First-principles data

r2SCAN gives an O atom (bonded to 1 In, 1 Ga and 1 Zn; 3.53 Å from the defect) at interstitial H (charge -1; as H on metal; nearest metals Zn at 1.6 Å, Zn at 1.8 Å, In at 2.7 Å, In at 2.7 Å and Zn at 3.2 Å) in amorphous InGaZnO4 (remark: such values missed their lab check; a learned potential made the glass; usually not the lowest form at this charge; includes a lasting rearrangement of the glass; the sign means little, as η is near 1) a NQCC C_Q for ¹⁷O of 4.03 MHz and an asymmetry parameter of the nuclear quadrupole interaction of 0.95.